At the HSE level, Ru on Zr's site in monoclinic ZrO2 (space group P21/c) (charge 0, spin 1, about C1 symmetry, nucleus: Zr with 7 O at 2.05 to 2.26 Å, 3.17 Å from the atom with the most spin) (remark: hardly checked against measurements for such a metal; the isotropic part lacks core polarization) shows a ⁹¹Zr dipolar hyperfine term T (A∥ = a_iso + 2T) of -1.00 MHz.